1. Re2N [#194], r2SCAN structure: r2SCAN with spin–orbit coupling resistivity–mean free path product for transport along a, constant-λ approximation 10.0 ×10⁻¹⁶ Ω m², resistivity–mean free path product for transport along c, constant-λ approximation 14.4 ×10⁻¹⁶ Ω m², resistivity-mean free path product ρλ in the constant-λ approximation (from the orientationally averaged conductivity) 11.2 ×10⁻¹⁶ Ω m²